Computed values

| compound | case | method | remark | result |
|---|---|---|---|---|
| InGaZnO4 with an amorphous structure | O atom (bonded to 3 In and 1 Zn; 2.70 Å from the defect) at an O vacancy holding one H (charge -1; as H on metal; the missing O was bonded to 1 In and 3 Zn; nearest metals In at 1.4 Å, Zn at 2.2 Å, Zn at 2.4 Å, Zn at 3.0 Å and In at 3.2 Å) | LAK on r²SCAN geometries | such values missed their lab check; a learned potential made the glass; metals trap two of the electrons, and in HSE06 such forms are almost never as stable as charge +1; includes a lasting rearrangement of the glass | ¹⁷O quadrupole coupling C_Q (eQV_zz/h) 2.48 MHz |
| interstitial O in non-crystalline In-Zn oxide of metal ratio In:Zn = 5:1 | site geometry at q = 0: peroxide, O(1)–In 2.16, 2.24 Å, O(2)–In 2.16, 2.28 Å, EF = EC, ½O2 reference | hybrid DFT (HSE06) | a learned potential made the glass; not checked against measurements, and a related check on crystals missed; one site in one model | formation energy in charge state 0 0.60 eV |